Computed values

compound & space group & case & theory & remark & result \\
\hline
K$_4$Ag$_2$SbBi & Amm2, #38 & neutral antimony vacancy ($\mathrm{V_{Sb}}$), 32 atoms per supercell, pure elements as reference & r2SCAN+D3(BJ) & doubtful & formation energy 3.17 eV \\
Mg$_2$CdZn$_2$Se$_5$ & Imm2, #44 & - & DFT-r2SCAN & - & volume 25.3 Å³ per atom \\